Computed values

Calculations on RaRhIrO6 (space group P312) with DFT-r2SCAN yield a NN Ir–O separation of 1.93 Å, a NN Rh–O separation of 1.96 Å and a NN Ra–O separation of 2.76 Å. With DFT-r2SCAN, we obtain for MgRh$_2$PdB (space group P4/mmm) a NN Rh–B separation of 2.04 Å, a NN Pd–B separation of 2.06 Å and a NN Mg–Pd separation of 2.89 Å. Calculations on HfV6Sn6 (space group P6/mmm) with DFT-r2SCAN yield a NN V–V separation of 2.73 Å, a NN V–Sn separation of 2.75 Å and a NN Hf–Sn separation of 3.01 Å. With r²SCAN+rVV10, we obtain for C$_{40}$H$_{24}$N$_2$Ni$_2$O$_{10}$ (space group P$\bar{1}$) a NN H–C separation of 1.08 Å, a NN C–O separation of 1.22 Å, a NN N–C separation of 1.34 Å, a NN C–C separation of 1.38 Å and a NN Ni–O separation of 2.00 Å. Calculations on C$_{12}$H$_8$ClFN$_4$O$_7$ (space group P$\bar{1}$) with r²SCAN+rVV10 yield a NN H–N separation of 1.02 Å, a NN C–H separation of 1.08 Å, a NN O–N separation of 1.23 Å, a NN C–O separation of 1.26 Å, a NN C–F separation of 1.34 Å and a NN C–C separation of 1.38 Å. With r²SCAN+rVV10, we obtain for GaSiS$_3$ (space group P$\bar{3}$1m) a NN Si–S separation of 2.13 Å and a NN Ga–S separation of 2.51 Å. With DFT-r2SCAN, we obtain for magnesium tetraborate (space group Cmcm) a NN B–O separation of 1.43 Å and a NN Mg–O separation of 2.03 Å. Calculations on Cu$_7$PS$_6$ (space group P2$_1$3) with DFT-r2SCAN yield a NN P–S separation of 2.06 Å and a NN Cu–S separation of 2.14 Å.